Calculated properties

Compound; Symmetry; Case; Theory; Remark; Result
TiRh; -; (001) film, about 8 Å thick, with Ni for the outermost Rh; DFT (LDA); -; density of states within about 0.2 eV of the Fermi level 1.025 states/eV per atom
Na2SO3; P-3, No. 147; neutral missing Na atom (site 3 of 3), 36-atom supercell, referenced to the pure elements; hybrid DFT (HSE06); doubtful: it includes the strain energy of another functional's geometry; formation energy 3.72 eV
LaPtNi3Pd; Imma, No. 74; -; DFT (r2SCAN); -; "density 10.82 g/cm³; mean distance to the nearest neighbour 2.591 Å; lattice constant a 8.104 Å; lattice constant b 9.104 Å; lattice constant c 5.129 Å; mean distance from Pd to its 8 nearest neighbours 2.563 Å"
CsCl-type CaHg(110) surface; Pm-3m, No. 221; 15.8 Å thick film; WC; -; work function 3.22 eV
Mg2ZnS2Se(110) surface; Cmc2_1, No. 36; 12.0 Å thick film; DFT (PBEsol); -; surface energy 0.47 J/m²
Sr3GeO5; I4/mcm, No. 140; -; vdW-DF-C09; -; "theoretical widest gap near the Fermi level 2.736 eV; theoretical gap between filled and empty levels 2.736 eV"
Rb4AuICl2; P2/m, No. 10; neutral missing I atom, 32-atom supercell; DFT (PBEsol); -; "net spin moment of the cell 1 μB; largest spin moment on one atom 0.018 μB"
MgLaPt4Al2; R-3m; -; PET-OMAD-S (machine-learned potential); -; "elastic constant C44 31.28 GPa; Poisson's ratio (Hill average) 0.362; longitudinal speed of sound in a polycrystal 3.850 km/s; transverse speed of sound in a polycrystal 1.793 km/s; elastic Debye temperature 231.3 K"
MgPdGa; Pnma; (010) surface, 4.2 Å film; GAM; doubtful: it includes the strain energy of another functional's geometry; surface energy 1.03 J/m²
Ba3Hf2InO9; P-3m1, No. 164; Ca incorporated on the Ba sublattice (site 1 of 2), 1/6 substitution; hybrid DFT (HSE06); doubtful: it includes the strain energy of another functional's geometry; substitution energy 0.62 eV
CaFeC; -; (100) film, about 12 Å thick (on the ordered crystal's own axes), with Y for the outermost Ca; v2-sregTM; -; density of states within about 0.2 eV of the Fermi level 0.678 states/eV per atom
YLuO3(0001) surface; R-3, No. 148; 14.9 Å thick film; HISS; -; theoretical band gap 4.04 eV
Y2InN; Cmcm, No. 63; -; PET-MAD-S 1.6 (machine-learned potential); -; "shear modulus (Hill average) 61.60 GPa; Young's modulus (Hill average) 148.8 GPa; Poisson's ratio (Hill average) 0.208; longitudinal speed of sound in a polycrystal 5.179 km/s; transverse speed of sound in a polycrystal 3.145 km/s; elastic Debye temperature 378.4 K"
TiMnIrGe; F-43m, No. 216; -; PET-OMat-S (machine-learned potential); without LO-TO splitting; highest zone-center phonon frequency 250 cm⁻¹
YB2C; Pbam, No. 55; S incorporated on the B sublattice (next to 1 B and 2 C), 1/16 substitution; DFT (PBEsol); -; density of states within about 0.4 eV of the Fermi level 0.229 states/eV per atom
YbH2O2Cl; P2_1/m, No. 11; S incorporated on the Cl sublattice, 1/4 substitution; DFT (PBEsol); doubtful: the cell may not be fully relaxed; substitution energy 2.62 eV
InAlN2; Pmn21; neutral N interstitial, 32-atom cell; r2SCAN+D4; -; "net spin moment of the cell 1 μB; largest spin moment on one atom 0.339 μB"
CsGaBr4(100) surface; Pnma, No. 62; 12.2 Å thick film; hybrid DFT (HSE06); -; theoretical smallest direct gap 4.878 eV
Sc3GaO6; Cmc2_1, No. 36; neutral missing Ga atom, 40-atom supercell; B1WC; -; "theoretical widest gap near the Fermi level 3.406 eV; theoretical gap between filled and empty levels 1.887 eV; net spin moment of the cell 3 μB; largest spin moment on one atom 0.655 μB"
Ti6Pt7Al16; Fm-3m, No. 225; Ni incorporated on the Pt sublattice (site 1 of 2), 1/7 substitution; DFT (PBEsol); -; density of states within about 0.4 eV of the Fermi level 0.365 states/eV per atom
Mg2SeTe; P4/mmm; (110) surface, 8.6 Å film; HSEsol; -; theoretical smallest direct gap 1.866 eV
Cd3Hg2ZnS6; P3m1, No. 156; neutral missing Cd atom (site 2 of 3), 48-atom supercell; DFT (r2SCAN); -; "mean outward shift of the defect site's first shell of neighbours -0.141 Å; largest shift of a host atom 0.186 Å"
Sc3ZrN4; Cmmm, No. 65; -; HISS; -; density of states within about 0.4 eV of the Fermi level 0.128 states/eV per atom
TaNb2MoAs4; P1, No. 1; -; PET-MAD-S 1.6 (machine-learned potential); -; bulk modulus 159 GPa
ordered InAs0.5Sb0.5; Pmc2_1, No. 26; neutral In-on-Sb antisite defect, 32-atom supercell, referenced to the pure elements; SevenNet-l3i5+D3(BJ) (machine-learned potential); -; formation energy 1.04 eV
La2Au3Cu; Pmm2; neutral Cu-on-Au antisite (next to 3 Au), 24-atom cell; r2SCAN+SOC; -; density of states within about 0.4 eV of the Fermi level 0.661 states/eV per atom
Cs2LiMnO4; Cmc21; -; hybrid DFT (HSE06); -; "lattice constant a 5.991 Å; lattice constant b 12.27 Å; lattice constant c 8.206 Å"
Sc6CoAg2; Amm2, No. 38; -; hybrid DFT (HSE06); -; density of states within about 0.4 eV of the Fermi level 0.980 states/eV per atom
MgIrAgIn; F-43m, No. 216; Cu incorporated on the Ag sublattice, 1/8 substitution; MS0; -; density of states within about 0.4 eV of the Fermi level 0.382 states/eV per atom
Ca3InN3(001) surface; Cmcm, No. 63; 5.0 Å thick film; HISS; -; theoretical band gap 1.68 eV
CaVGe3; P63/mmc; (11-20) surface, 9.2 Å film; DFT (r2SCAN); -; theoretical band gap 0.00 eV
MnFe5Ni6; C2/m; (100) surface, 18.2 Å film; GAM; -; net magnetic moment 1.80 μB per atom